Calculated properties

Calculations on gaseous GeCl3(OCH2CF3)⁺ (doublet, cation of: trichloro(2,2,2-trifluoroethoxy)germane) with ωB97X-D3(BJ) yield a shortest Ge–Cl bond length (central atom to ligand) of 2.072 Å, a maximum Ge–Cl distance (central atom to ligand) of 2.085 Å, a r(Ge-O) of 1.904 Å, a smallest angle between two Ge–Cl bonds at the same Ge atom of 115 °, a largest ∠Cl–Ge–Cl of 116 ° and a minimum bond angle θ(Cl–Ge–O) of 102 °.
With rev-vdW-DF2, we obtain for the splitting of surface-bound ZnF into adsorbed zinc and fluorine atoms on Ir(111) (remark: this method puts whole depositions too far uphill) a ΔE_rxn (species adsorbed separately) of 0.74 eV.
With PBEsol on r2SCAN+rVV10 geometries, we obtain for La substituting for Ba at the 180° domain wall on (100) in tetragonal BaTiO3 (a and b constrained to SrTiO3 substrate values, total defect charge q = +1, defect at x, y, z = (0, 0, 0) in the non-polar parent phase cell, one per 65 Å² of wall area, no bowing or kinks during wall motion) (remark: not checked against measurements; the defect partly reverses its neighbours; uncorrected for its images' field, which can attract the wall) a barrier to the wall stepping through the defect in the more favorable direction of 0.213 eV, an activation energy for the domain wall to step through the defect (harder direction) of 0.321 eV, a maximum cumulative energy rise as the domain wall passes the defect, easier direction of 0.321 eV and an overall barrier to wall passage through the defect, higher-barrier direction of 0.321 eV.
Calculations on the Ba–W pair (neutral atoms, isolated) (lowest electronic state found, unrestricted calculation) with scalar-relativistic r2SCAN yield a ⟨S²⟩ at 1.5 Å of 1.01, a ⟨S²⟩ at 1.6 Å of 1.01, a ⟨S²⟩ at 1.8 Å of 1.01, a ⟨S²⟩ at 2 Å of 1.01, a ⟨S²⟩ at 2.2 Å of 6.10 and a ⟨S²⟩ at 2.4 Å of 6.14.
With LAK, we obtain for Si_Hf in the Ti3AlC(001)/a-HfO2/Ti3AlC(001) stack (3.2 Å from the electrode's outer plane at interface 1, in the amorphous HfO2, at a site bonded to 1 Al + 5 O, 7.2×10¹³ per cm²) (remark: one site in one model) a change in the electrode's Bader electron count caused by the defect of -0.25 and an atoms-in-molecules (AIM) net charge on the silicon atom of 3.34 e.
With DFT (LDA), we obtain for wurtzite-phase Al0.75Sc0.25N in which 4.17% of the anions are replaced by carbon and 4.17% by oxygen (σ = 0, single SQS configuration, Al36Sc12C2N44O2) an open-circuit LA velocity along c, vL^D of 8.96 km s⁻¹.
Calculations on Ru(C5H7O2)3 adsorbed on Si-modified Ru(0001) (15.7 Si adatoms per nm²) (1.59 nm² cell, acac: acetylacetonate) with rev-vdW-DF2 (remark: the search may have missed a lower arrangement of the layer) yield a q_ads (Bader) of 0.07 e, a ΔWF on adsorption of -0.93 eV and a highest harmonic wavenumber of the adsorbate of 3109 1/cm.
With rev-vdW-DF2, we obtain for Al(CH3)2Cl/Cu(111) a zero-point energy change on adsorption (ΔZPE) of 0 eV, a q_ads (Bader) of 0.01 e, an adsorbate-induced work function change, one adsorbate per 0.9 nm² of -0.03 eV and a highest harmonic wavenumber of the adsorbate of 3008 1/cm.
Calculations on the complex formed by the Si vacancy and B on the Si site (VSi–BSi) in zinc-blende SiGe (No. 216) (an ordered alloy, charge -1, spin 1, about Cs symmetry, nucleus: Si with 4 Ge at 2.40 to 2.43 Å, 5.74 Å from the atom with the most spin, mean of 2 alike) with DD-PBE0 on HSE06 geometries (remark: the isotropic part lacks core polarization) yield an isotropic hyperfine interaction with the ²⁹Si nucleus of -12.2 MHz and an anisotropic ²⁹Si hyperfine constant b (A∥ = a + 2b) of -3.11 MHz.
Calculations on an O atom (bonded to 3 In and 1 Ga; 3.79 Å from the defect) at interstitial H (charge -1; as H on metal; nearest metals Zn at 1.9 Å, In at 1.9 Å, In at 2.1 Å, In at 3.2 Å and In at 3.3 Å) in amorphous indium gallium zinc oxide with an atomic ratio of In:Ga:Zn = 2:2:1 with DFT (r2SCAN) (remark: not checked against measurements; a learned potential made the glass; usually not the lowest form at this charge; without the cell's charged background, about 0.2 eV higher per unit of positive charge; with the core hole its sign may differ) yield an initial-state O 1s core-level binding energy shift relative to the O average in the defect-free film of 0.39 eV and an initial-state oxygen 1s core-electron binding energy minus that of the same atom without the defect of -0.13 eV.
Calculations on an O atom (bonded to 4 Zn at 1.94 to 1.97 Å) in amorphous indium gallium zinc oxide with an atomic ratio of In:Ga:Zn = 1:1:4 (no defects, quench #3) with DFT (r2SCAN) (remark: such values missed their lab check; a learned potential made the glass) yield a ¹⁷O NMR quadrupolar coupling parameter C_Q of -2.32 MHz and a quadrupole asymmetry parameter η of 0.35.
Calculations on a free-standing (001) film of 6 cation layers cut from θ (C2/m) Al2O3 (indexed on a 11.8 × 2.9 × 5.6 Å cell, 2×1 cell, with 2 HCl taken up on each face per 34 Å² cell) with r2SCAN+rVV10 (remark: not checked against measurements) yield an average bond length of surface Cl bonded to 1 cation of 2.12 Å, a mean net atomic charge from Bader analysis for surface chlorine bound to 1 cation of -0.79 e, a mean surface M–(μ_3-O) bond distance of 1.78 Å, an average Bader charge of 3-fold coordinated surface O of -1.66 e, a mean surface M–(μ_4-O) bond distance of 1.93 Å and an average Bader charge of 4-fold coordinated surface O of -1.68 e.